hydroxylated monoclinic ZrO2(-111), with 4.5 bridging OH per nm², surface Zr atom (bonded to 6 O, and to N of the adsorbate; 1.5 Å below the adsorbate-free surface's top heavy atom) beside intact adsorbed HNMe2, coverage 0.75 per nm²; HSE06 ΔSCF on r2SCAN+rVV10 geometries (remark: its lab check passed, but had no case like this; less sure for a transition metal in a compound); core-level Zr 3d5/2 binding-energy shift (relative to the substrate's own line) -0.28 eV